Crystal & Space group & System & Theory & Remark & Result \\
\hline
Ti2MoAl5 & P4/mmm & neutral Mo vacancy, 32-atom cell & rev-vdW-DF2 & - & electronic density of states near the Fermi level (within about 0.4 eV) 0.662 states/eV per atom \\
PdAg8 & I4/mmm & (100) surface, 8.6 Å film & r²SCAN & - & vacuum work function 4.12 eV \\
(10$\bar{1}$0) Ca$_{2}$MgRh$_{3}$ surface & #194 & film 9.5 angstroms in thickness & r²SCAN & - & vacuum work function 2.96 eV \\
Ta3V & Fm-3m & - & MACE-MPA-0 (machine-learned potential) & - & formation enthalpy 0.05 eV/atom \\
Nb$_{3}$S$_{4}$ & #176 & O dopant on a S site (6-fold site), 1 in every 16 substituted & PBEsol & - & electronic density of states near the Fermi level (within about 0.4 eV) 0.411 states/eV per atom \\
CoPd3Se6 & R-3 & - & r²SCAN & - & cell volume per atom 19.7 Å3/atom \\
ordered InP$_{0.25}$As$_{0.25}$Sb$_{0.5}$ & #156 & Bi dopant on an As site, 1 in every 4 substituted & HSE06 & - & calculated occupied-unoccupied gap 0.000 eV \\
AsS & #19 & neutral native S interstitial, 32-site supercell, μ_As at the As-rich limit & rVV10 & - & formation energy E$_{f}$ 0.09 eV \\
(110) CaYCu$_{2}$Ga$_{4}$ surface & #38 & film 8.9 angstroms in thickness & SevenNet-0 (machine-learned potential) & - & surface energy γ 1.07 J/m2 \\
CoIr2Cu3Al3 & Fmm2 & - & MS1 & doubtful: it includes the strain energy of another functional's geometry & formation enthalpy -0.39 eV/atom \\
Ti$_{2}$Rh$_{5}$Si & #55 & neutral Si antisite on the Rh site (next to 6 Rh, 2 Si and 4 Ti), 32 atoms per supercell & SCAN & - & electronic density of states near the Fermi level (within about 0.4 eV) 0.356 states/eV per atom \\
SnPtSSe3 & Cm & sheet, 2 layers & r2SCAN+rVV10 & doubtful & IP 5.97 eV \\
Hf$_{2}$Zn$_{3}$Al$_{3}$ & #47 & Ni dopant on a Zn site (next to 4 Al, 4 Hf and 4 Zn), 1 in every 12 substituted & r²SCAN & - & lattice parameter along the a axis 4.016 Å; b-axis length 4.023 Å; length of lattice vector c 7.982 Å; average nearest-neighbor distance at the 12-coordinate dopant site 2.781 Å; ΔV$_{atom}$/V$_{atom}$ -0.681 % \\
Nb$_{3}$Al$_{2}$C & #213 & Si dopant on a C site, 1 in every 4 substituted & HSEsol & - & calculated occupied-unoccupied gap 0.000 eV \\
D019 Ti$_{3}$In & #194 & Y dopant on an In site, 1 in every 6 substituted & HSE06 & doubtful: it includes the strain energy of another functional's geometry & energy of substitution 2.28 eV \\
HfTi$_{2}$Te$_{6}$ & - & neutral Hf antisite on the Ti site in a sheet, 36 atoms per supercell & PBEsol & doubtful & vacuum work function 4.92 eV \\